1. KMnF<sub>3</sub>, (100)-cut slab, ~9 Å thick, outermost F replaced by H: DFT (PBEsol) ionization potential (IP) 3.8 eV
2. LaCu2InO4 (P-3m1), (11-20) surface, 3.6 Å film: DFT (r2SCAN) ionization potential (IP) 4.4 eV
3. RbAgO<sub>2</sub> (100) (Cmcm, no. 63), 9.3 Å thick: DFT (r2SCAN) ionization potential (IP) 3.9 eV
4. ZnGeN<sub>2</sub> (11-20) (R3m, no. 160), 4.8 Å thick: DFT (PBEsol) ionization potential (IP) 5.7 eV
5. Rh2MoO6 (P42/mnm), (001) surface, 9.0 Å film: HISS ionization potential (IP) 4.6 eV
6. CsGeSbBr<sub>6</sub> (11-20) (P312, no. 149), 10.8 Å thick: DFT (PBEsol) ionization potential (IP) 6.2 eV
7. NaCdSbS3 (C2/c), (110) surface, 8.5 Å film: LAK ionization potential (IP) 5.0 eV
8. ordered BeHg<sub>0.5</sub>Zn<sub>0.5</sub>S<sub>2</sub> (010) (Cm, no. 8), 9.2 Å thick: DFT (PBEsol) ionization potential (IP) 5.9 eV
9. CaTiF<sub>6</sub>, (001)-cut slab, ~8 Å thick, outermost F replaced by H: rev-vdW-DF2 ionization potential (IP) 7.0 eV
10. NaO<sub>2</sub>Br (010) (P2<sub>1</sub>/c, no. 14), 11.3 Å thick: DFT (r2SCAN) ionization potential (IP) 4.9 eV
11. Mg<sub>3</sub>WO<sub>6</sub> (010) (P2<sub>1</sub>/c, no. 14), 10.6 Å thick: DFT (r2SCAN) ionization potential (IP) 6.0 eV
12. TlCuHfS<sub>3</sub> (110) (Cmcm, no. 63), 10.6 Å thick: vdW-DF3-opt2 ionization potential (IP) 5.0 eV
13. wurtzite CdSe (10-10) (P6<sub>3</sub>mc, no. 186), 7.5 Å thick: r²SCAN+D4 ionization potential (IP) 6.0 eV; vs experiment: CdSe (P63mc): ionisation energy = 6.65 eV
14. Mg<sub>3</sub>V<sub>2</sub>O<sub>8</sub> (0001) (R-3m, no. 166), 4.6 Å thick: hybrid DFT (HSE06) ionization potential (IP) 4.4 eV
15. Sc<sub>2</sub>S<sub>3</sub> (001) (Fddd, no. 70), 16.4 Å thick: r²SCAN+D3(BJ) ionization potential (IP) 5.7 eV
16. K<sub>2</sub>IrBr<sub>6</sub> (001) (C2/m, no. 12), 5.9 Å thick: hybrid DFT (HSE06) ionization potential (IP) 6.7 eV